DFT results

1. As dangling bond (backed by one As, one Ga and one In) with added OH near the interface of Al2O3 on As-terminated In0.5Ga0.5As(001), 0.9 Å below the upper Al2O3/As-terminated In0.5Ga0.5As(001) interface (interface 1), in the In0.5Ga0.5As: TASK (remark: one site in one model; shallow levels aren't counted; a lower structure may be missing; the passivant doesn't stay bonded at the defect; the defect moves or rebonds away from this site) stable defect charge at E_F − E_V = 0, with E_V that of In0.5Ga0.5As -1 e, stable defect charge state at E_F = E_C of In0.5Ga0.5As -2 e